{"formula": "ClCs2F3", "sg": "I4mm, no. 107", "xc": "r²SCAN", "calculated density [g/cm3]": 3.66, "decomposition energy ΔEd (compound minus competing phases) [meV atom⁻¹]": 56, "E_coh per atom [eV per atom]": 3.02}
{"formula": "Ba2Bi3Li", "sg": "I4mm, no. 107", "xc": "PBE", "calculated density [g/cm3]": 7.11, "decomposition energy ΔEd (compound minus competing phases) [meV atom⁻¹]": 64, "E_coh per atom [eV per atom]": 2.87, "DOS at EF [per eV per atom]": 0.59}
{"formula": "Nb6PbSb", "sg": "Pm-3, no. 200", "xc": "r²SCAN", "calculated density [g/cm3]": 9.79, "decomposition energy ΔEd (compound minus competing phases) [meV atom⁻¹]": 12, "E_coh per atom [eV per atom]": 5.66, "DOS at EF [per eV per atom]": 0.95}
{"formula": "FLaO2Pd", "sg": "Pnma, no. 62", "xc": "r²SCAN", "calculated density [g/cm3]": 6.80, "E_coh per atom [eV per atom]": 5.39}
{"formula": "CaH5La", "sg": "I41md, no. 109", "xc": "r²SCAN", "calculated density [g/cm3]": 3.67, "decomposition energy ΔEd (compound minus competing phases) [meV atom⁻¹]": 19, "E_coh per atom [eV per atom]": 3.19}
{"formula": "ZrIrBi", "sg": "F-43m", "xc": "r²SCAN+rVV10", "calculated density [g/cm3]": 12.35, "decomposition energy ΔEd (compound minus competing phases) [meV atom⁻¹]": -144, "E_coh per atom [eV per atom]": 6.15}
{"formula": "Br2Cs2F4Ge", "sg": "I4/mmm, no. 139", "xc": "r²SCAN+rVV10", "calculated density [g/cm3]": 4.52, "decomposition energy ΔEd (compound minus competing phases) [meV atom⁻¹]": 37, "E_coh per atom [eV per atom]": 3.79}
{"formula": "BiInLi2S4", "sg": "P2/m, no. 10", "xc": "r²SCAN", "calculated density [g/cm3]": 4.79, "decomposition energy ΔEd (compound minus competing phases) [meV atom⁻¹]": 37, "E_coh per atom [eV per atom]": 3.41}
{"formula": "CHf3In", "sg": "Pm-3m, no. 221", "xc": "r²SCAN", "calculated density [g/cm3]": 12.07, "decomposition energy ΔEd (compound minus competing phases) [meV atom⁻¹]": 111, "E_coh per atom [eV per atom]": 6.36, "DOS at EF [per eV per atom]": 0.41}
{"formula": "NRa2Tl", "sg": "Cmcm, no. 63", "xc": "r²SCAN+rVV10", "calculated density [g/cm3]": 8.67, "decomposition energy ΔEd (compound minus competing phases) [meV atom⁻¹]": 73, "E_coh per atom [eV per atom]": 3.02, "DOS at EF [per eV per atom]": 0.40}
{"formula": "In2Se4Zn", "sg": "Amm2, no. 38", "xc": "r²SCAN", "calculated density [g/cm3]": 5.25, "decomposition energy ΔEd (compound minus competing phases) [meV atom⁻¹]": 36, "E_coh per atom [eV per atom]": 3.06, "measured": "In2Se4Zn (defect chalcopyrite, I-4): density = 5.44 g/cm³"}
{"formula": "CaNRu", "sg": "P42/mmc, no. 131", "xc": "r²SCAN", "calculated density [g/cm3]": 5.46, "decomposition energy ΔEd (compound minus competing phases) [meV atom⁻¹]": 144, "E_coh per atom [eV per atom]": 4.93, "DOS at EF [per eV per atom]": 0.48}
{"formula": "NaNbTe2", "sg": "R3m", "xc": "r²SCAN+rVV10", "calculated density [g/cm3]": 6.15, "decomposition energy ΔEd (compound minus competing phases) [meV atom⁻¹]": 8, "E_coh per atom [eV per atom]": 3.99}
{"formula": "AlBrO", "sg": "P21/c, no. 14", "xc": "r²SCAN+rVV10", "calculated density [g/cm3]": 3.25, "decomposition energy ΔEd (compound minus competing phases) [meV atom⁻¹]": 45, "E_coh per atom [eV per atom]": 5.07}
{"formula": "Rb2AgSbI6", "sg": "R-3", "xc": "r²SCAN+rVV10", "calculated density [g/cm3]": 4.74, "decomposition energy ΔEd (compound minus competing phases) [meV atom⁻¹]": 23, "E_coh per atom [eV per atom]": 2.52}
{"formula": "Ge4RhRu3", "sg": "R3, no. 146", "xc": "r²SCAN", "calculated density [g/cm3]": 10.04, "decomposition energy ΔEd (compound minus competing phases) [meV atom⁻¹]": 43, "E_coh per atom [eV per atom]": 5.28, "DOS at EF [per eV per atom]": 0.36}
{"formula": "O7P4S", "sg": "Pmc21, no. 26", "xc": "r²SCAN+rVV10", "calculated density [g/cm3]": 2.66, "decomposition energy ΔEd (compound minus competing phases) [meV atom⁻¹]": 78, "E_coh per atom [eV per atom]": 4.82}
{"formula": "BiLiS2", "sg": "R-3m, no. 166", "xc": "r²SCAN", "calculated density [g/cm3]": 5.40, "decomposition energy ΔEd (compound minus competing phases) [meV atom⁻¹]": -5, "E_coh per atom [eV per atom]": 3.29}
{"formula": "Ba5Hf3Sb2O15", "sg": "P4/nmm", "case": "no spin", "xc": "r²SCAN", "calculated density [g/cm3]": 7.59, "E_coh per atom [eV per atom]": 6.16}
{"formula": "HMgPt", "sg": "P4/mmm, no. 123", "xc": "PBEsol", "calculated density [g/cm3]": 10.64, "DOS at EF [per eV per atom]": 0.22}
{"formula": "InBN", "sg": "Pca21", "xc": "r²SCAN+rVV10", "calculated density [g/cm3]": 4.52, "decomposition energy ΔEd (compound minus competing phases) [meV atom⁻¹]": 115, "E_coh per atom [eV per atom]": 5.41, "DOS at EF [per eV per atom]": 0.20}
{"formula": "Nb2TcAl", "sg": "Fm-3m", "xc": "PBEsol", "calculated density [g/cm3]": 8.06, "DOS at EF [per eV per atom]": 1.02}
{"formula": "Br2O11Te4Zr2", "sg": "P-1, no. 2", "xc": "r²SCAN+rVV10", "calculated density [g/cm3]": 5.16, "decomposition energy ΔEd (compound minus competing phases) [meV atom⁻¹]": -22, "E_coh per atom [eV per atom]": 4.87}
{"formula": "F3O4PSn3", "sg": "R3, no. 146", "xc": "r²SCAN+rVV10", "calculated density [g/cm3]": 4.63, "decomposition energy ΔEd (compound minus competing phases) [meV atom⁻¹]": -9, "E_coh per atom [eV per atom]": 4.75}